Simulation summary

## HgZn₂S₂Se (space group P3m1), Ga incorporated on the Hg sublattice (next to 1 S and 3 Se), 1 in 6
PBE results
remark: doubtful: the moment doesn't fit the electron count, so bands are partly filled on this k-mesh
calculated E_LUMO − E_HOMO: 0.000 eV

## GeBiSb3Te7 (space group P3m1), neutral Sb-on-Te antisite (site 4 of 7), 36-atom cell
LDA results
calculated E_LUMO − E_HOMO: 0.000 eV